Computed values

formula; symmetry; functional; size of the change of volume for each H atom added [Å³]
hexagonal GdPdIn; P-62m, No. 189; r2SCAN; 1.9